First-principles data

Task: estimate the HSE06 on r2SCAN geometries result for an In atom (bonded to 5 O and 1 H; to 5 O without the defect; 1.80 Å from the defect) at interstitial H (charge -1; as H on metal; nearest metals Zn at 1.7 Å, In at 1.8 Å, Zn at 2.9 Å, Ga at 3.2 Å and In at 3.4 Å) in amorphous phase of InGaZnO4 (270 K/ps quench) (remark: such values missed their lab check, which had only other elements; a learned potential made the glass; usually not the lowest form at this charge; includes a lasting rearrangement of the glass; the sign means little, as η is near 1).
Answer: quadrupole coupling C_Q of ¹¹⁵In 300 MHz

Task: estimate the r2SCAN with semicore states result for an In atom (bonded to 6 O at 2.05 to 2.47 Å) in amorphous InGaZnO_x (In/Ga/Zn molar ratio 3/1/1) (quenched, defect-free, sample ID 4) (remark: such values missed their lab check, which had only other elements; a learned potential made the glass).
Answer: quadrupole coupling C_Q of ¹¹⁵In 224 MHz

Q: What does r2SCAN with semicore states give for an In atom (bonded to 6 O at 2.12 to 2.25 Å) in amorphous InGaZnO_x (In/Ga/Zn molar ratio 4/2/3) (quenched, defect-free, sample ID 1) (remark: such values missed their lab check, which had only other elements; a learned potential made the glass)?
A: The quadrupole coupling C_Q of ¹¹⁵In is 185 MHz.

Task: estimate the DFT (r2SCAN) result for an In atom (bonded to 6 O; 2.56 Å from the defect) at interstitial H (charge +1; as a hydroxyl; nearest metals In at 2.3 Å, Zn at 2.5 Å, In at 2.6 Å, Zn at 3.0 Å and In at 3.1 Å) in amorphous InGaZnO_x (In/Ga/Zn molar ratio 2/1/3) (remark: such values missed their lab check, which had only other elements; a learned potential made the glass).
Answer: quadrupole coupling C_Q of ¹¹⁵In -76 MHz and field-gradient asymmetry η 0.78